DFT results

α-tin monoxide in P4/nmm, Cd on the Sn site, sublattice concentration 1/16
functional: rev-vdW-DF2
DOS within ~0.4 eV of E_F: 0.057 states/eV per atom

hexagonal In2CoZr6 in P-62m, Hf on the Zr site (13-fold site), sublattice concentration 1/18
functional: optB88-vdW
DOS within ~0.4 eV of E_F: 1.159 states/eV per atom

hexagonal Ir6MoV in P-6m2, neutral vanadium-on-Ir antisite defect (site 2 of 2), periodic cell with 24 atoms
functional: HSE
DOS within ~0.4 eV of E_F: 0.450 states/eV per atom

monoclinic AgCu3Sb4 in Cm
functional: r²SCAN-L
DOS within ~0.4 eV of E_F: 0.428 states/eV per atom

tetragonal AuNb7 in P4/mmm, Ta on the Nb site (site 3 of 3), sublattice concentration 1/28
functional: r²SCAN
DOS within ~0.4 eV of E_F: 0.841 states/eV per atom

rhombohedral Mo2VTi2 in R-3m
functional: GGA-PBEsol
DOS within ~0.4 eV of E_F: 1.226 states/eV per atom

tetragonal TaTi5Sb2 in P-4m2, neutral Ti vacancy (site 2 of 2), periodic cell with 32 atoms
functional: GGA-PBEsol
DOS within ~0.4 eV of E_F: 1.279 states/eV per atom

cubic RhMoZr2 in Fm-3m, neutral Mo-on-Rh antisite defect, periodic cell with 32 atoms
functional: LDA (VWN)
remark: doubtful
DOS within ~0.4 eV of E_F: 0.889 states/eV per atom

rhombohedral Au2GeSb in R-3m, neutral Sb vacancy, periodic cell with 28 atoms
functional: r²SCAN+rVV10
remark: doubtful: the cell's symmetry or starting geometry may have kept it from a lower structure
DOS within ~0.4 eV of E_F: 0.481 states/eV per atom

rhombohedral Ga3Rh4Sc in R-3m, Pd on the Rh site (8-fold site), sublattice concentration 1/16
functional: HSE
DOS within ~0.4 eV of E_F: 0.251 states/eV per atom

monoclinic InWO4 in P2_1/c, N on the O site (2-fold site), sublattice concentration 1/16
functional: HISS
DOS within ~0.4 eV of E_F: 0.208 states/eV per atom

hexagonal Au2Nb in P6/mmm
functional: AM05
DOS within ~0.4 eV of E_F: 0.379 states/eV per atom

Ca2MgNi2 in P4/mbm, neutral Mg vacancy, 30-atom cell
functional: LDA
DOS within ~0.4 eV of E_F: 0.651 states/eV per atom

orthorhombic GaIn4Zn3Ba2 in C222, Ag on the In site (site 2 of 3), sublattice concentration 1/12
functional: LDA
DOS within ~0.4 eV of E_F: 0.415 states/eV per atom

Hf4C2SbAs in P-6m2, Ti substituting for Hf (site 1 of 2), 1 in 16
functional: r²SCAN
DOS within ~0.4 eV of E_F: 0.412 states/eV per atom

Ti4NbAl5 in Cm
functional: r²SCAN+rVV10
DOS within ~0.4 eV of E_F: 0.711 states/eV per atom

tetragonal Ga5RuY in P4/mmm, Co on the Ru site, sublattice concentration 1/4
functional: optB88-vdW
DOS within ~0.4 eV of E_F: 0.326 states/eV per atom

NbIr in P4/mmm, Pd substituting for Nb, 1 in 16
functional: GGA-PBEsol
DOS within ~0.4 eV of E_F: 0.812 states/eV per atom

hexagonal Rh3W in P6_3/mmc, Zn on the Rh site, sublattice concentration 1/18
functional: BEEF-vdW
DOS within ~0.4 eV of E_F: 0.729 states/eV per atom

rhombohedral SnFe2Mn in R-3m
functional: r²SCAN
DOS within ~0.4 eV of E_F: 0.881 states/eV per atom
electron spin polarization in an energy window around E_F: -38.73 %
largest atomic spin magnetic moment: 3.547 μB

rhombohedral ZnPdMgBa in R3m, neutral Ba vacancy, periodic cell with 32 atoms
functional: HSE
DOS within ~0.4 eV of E_F: 0.449 states/eV per atom

A15 Mo3Ge, Co on the Ge site, Co doping level: 25%
functional: r²SCAN
DOS within ~0.4 eV of E_F: 0.611 states/eV per atom
electron spin polarization in an energy window around E_F: -21.90 %
total spin moment per cell: 1.939 μB
largest atomic spin magnetic moment: 1.745 μB

W2B in I4/mcm, Re substituting for W, 1 in 16
functional: r²SCAN+SOC
DOS within ~0.4 eV of E_F: 0.494 states/eV per atom

NbMo7 in R-3m, Zr substituting for Nb, 1 in 4
functional: HSE
DOS within ~0.4 eV of E_F: 0.396 states/eV per atom